Computed values

r²SCAN+rVV10 run on (NH4)2B4O7·2H2O in Fdd2 finished: density = 1.66 g/cm³, energy above competing phases = 5 meV/atom, cohesive energy = 4.74 eV/atom
r2SCAN meta-GGA run on Fe7As in #139 finished: density = 8.04 g/cm³, energy above competing phases = 19 meV/atom, cohesive energy = 4.46 eV/atom, states at Fermi level = 0.53 per eV per atom
DFT (PBE) run on TmCoO3 in Pnma finished: density = 8.99 g/cm³, energy above competing phases = 20 meV/atom
r2SCAN meta-GGA run on RhRuW2B2 in #38 finished: density = 14.18 g/cm³, energy above competing phases = 124 meV/atom, cohesive energy = 6.87 eV/atom, states at Fermi level = 0.52 per eV per atom
r²SCAN+U run on Cr3F7 in #13 finished: density = 3.49 g/cm³
r2SCAN meta-GGA run on Ba2SbI in #225 finished: density = 5.55 g/cm³, energy above competing phases = 112 meV/atom, cohesive energy = 3.54 eV/atom
r²SCAN+rVV10 run on Pt2HgTe3 in #164 finished: density = 10.94 g/cm³, energy above competing phases = -32 meV/atom, cohesive energy = 3.81 eV/atom, states at Fermi level = 0.20 per eV per atom
r2SCAN meta-GGA run on magnesium thioaluminate (MgAl2S4) in #82 finished: density = 2.21 g/cm³, energy above competing phases = 6 meV/atom, cohesive energy = 4.35 eV/atom